Task: estimate the r2SCAN on HSE06 geometries result for the B-Cl pair (B$_{C}$–Cl$_{C}$) in 4H-SiC [P6$_3$mc] (4H polytype, charge -1, spin 1/2, on the hexagonal site of C and the quasi-cubic site of C, about C1 symmetry, nucleus: C with 4 Si at 1.83 to 1.90 Å, 1.83 Å from the atom with the most spin) (remark: in a test radical the isotropic part was over 25% off the all-electron value).
Answer: isotropic ¹³C hyperfine coupling constant 28.6 MHz and ¹³C anisotropic hyperfine parameter b (A∥ = a + 2b) 2.55 MHz

Task: estimate the rev-vdW-DF2//r2SCAN+rVV10 result for the reaction HF(g) → HF(surface, split or whole) on α-quartz SiO$_2$(0001) slab with 9.7 F per nm² and 5.6 adsorbed HF per nm² (1.44 nm² slab cell) (remark: not checked against measurements; a rebuilt layer, which a real surface needn't reach).
Answer: mean reaction energy between zero coverage and this coverage -0.53 eV and incremental reaction energy, averaged from 4.2 per nm² up to this coverage -0.55 eV

Task: estimate the r2SCAN ΔSCF result for a hydroxyl's O at interstitial H (charge +1) in amorphous indium gallium zinc oxide with an atomic ratio of In:Ga:Zn = 2:2:1 (remark: a learned potential made the glass; without the cell's charged background, about 0.2 eV higher per unit of positive charge; some sites include a lasting rearrangement of the glass).
Answer: mean O 1s binding energy of 33 sites minus that of all O atoms in the defect-free film 1.37 eV, lowest O 1s core-level shift among 33 sites, relative to the mean O 1s binding energy of the defect-free film 0.33 eV and O 1s core-level shift (CLS) from the mean O 1s BE of the defect-free film, maximum across 33 sites 2.24 eV

Q: What does r2SCAN+rVV10 give for an isolated H adatom on Ir(100) (remark: not checked against measurements)?
A: The adsorption energy relative to the free atom (negative = bound) is -3.122 eV.

Task: estimate the LAK on r2SCAN geometries result for an O atom (bonded to 2 In and 1 Ga; 3.95 Å from the defect) at an O vacancy holding two H (charge 0; as two H on metals; the missing O was bonded to 1 In and 2 Ga; nearest metals Ga at 2.0 Å, Ga at 2.1 Å, In at 2.4 Å, In at 2.9 Å and Ga at 3.6 Å) in amorphous In-Ga-O with In:Ga = 2:1 (remark: such values missed their lab check; a learned potential made the glass).
Answer: ¹⁷O quadrupolar coupling constant C_Q 4.72 MHz

Q: What does hybrid DFT (HSE06) give for Fe on the Ti site (Fe$_{Ti}$) in rutile TiO$_2$ [P4$_2$/mnm] (overall spin moment 4 μB when the defect charge is +2, 3 μB when it is +1) (remark: one charge is never the lowest (negative U); the spin is unsure; depends on the cell's size; from an extrapolated curve; such barriers missed their lab check, and real ones can be far lower)?
A: The Marcus barrier height for electron trapping at the defect with charge +2 is 1.37 eV.

Q: What does collision-limit rate theory on ωB97M-V//ωB97X-D3(BJ) give for gas-phase protolytic ligand exchange between RhCl₃ and CH₃CH(CH₃)OH forming Rh(CH₃CH(CH₃)O)Cl₂ and HCl (remark: this method missed its lab check on rates; no saddle was found, and the real rate may be far lower; a ground state's spin is unsure)?
A: The log₁₀ of the upper-bound fraction of reactive collisions at 100 °C (infinite-pressure limit) is -3.0, the log₁₀ of the upper-bound fraction of reactive collisions at 200 °C (infinite-pressure limit) is -2.8, the log₁₀ of the upper-bound fraction of reactive collisions at 300 °C (infinite-pressure limit) is -2.6 and the log₁₀ of the upper-bound fraction of reactive collisions at 400 °C (infinite-pressure limit) is -2.5.

Q: What does PBEsol ΔSCF on r2SCAN+rVV10 geometries give for a Cl atom (bonded to 4 Ta of the surface) of reacted WCl5 (split into ClW (on Ta) and 4 × Cl (on Ta)) on bare Ta(110) surface (coverage 0.81 × 10¹⁴ cm⁻²) (remark: its lab check passed, but had no case like this; other products may be lower)?
A: The Cl 2p3/2 binding energy (referenced to the Fermi level, calibrated to one measured line) is 199.93 eV.

Q: What does r2SCAN+rVV10 on rev-vdW-DF2 geometries give for an ordered monolayer of the phosphonic acid C11H25O4P (R-PO(OH)2 → RPO3H* + H*, R = 11-hydroxyundecyl, H* on a surface anion) on pristine (10$\bar{1}$0) face of AlN (Γ = 3.24 molecules nm⁻², 1/cell) (remark: this kind of calculation missed its lab check; such changes were mostly too negative; protons moved, so the layer isn't quite the equation's product)?
A: The change in work function after coating, taken as the vacuum-level step with band bending neglected is 1.36 eV.

Task: estimate the r2SCAN+rVV10 result for the reaction La(N2H4)2* + 3 Cl* → La vacancy + LaCl3(N2H4)2(g) at a top La atom (originally bonded to 8 Cl) on LaCl$_3$ (10$\bar{1}$0) (1.96 nm² slab cell) (remark: not checked against measurements; a state may be metastable).
Answer: desorption energy (E$_{des}$) of the etch product 4.42 eV

Q: What does ωB97X-D3(BJ) give for gaseous LaCl3(NMe3)⁻ (doublet, anion of: trichloro(trimethylamine)lanthanum)?
A: The Hirshfeld charge of the lanthanum atom is 0.24 e, the least positive chlorine partial atomic charge (Hirshfeld) is -0.43 e, the maximum Hirshfeld partial charge among the Cl atoms is -0.40 e, the trimethylamine ligand Hirshfeld charge is -0.01 e, the Hirshfeld atomic spin population of lanthanum is 0.83 and the lowest Hirshfeld spin population among the chlorine atoms is 0.01.

Q: What does rev-vdW-DF2//r2SCAN+rVV10 give for HBr adsorbed on a clean amorphous Al$_2$O$_3$ surface (coverage 0.90 per nm², reacted: split into Br (on Al) and H (on O), 1 Br-H bond opened) (remark: not checked against measurements; one small patch, and a learned potential made the glass; other products may be lower)?
A: The reactive adsorption energy E$_{ads}$ vs. gas-phase adsorbate (more negative = stronger binding) is -2.16 eV.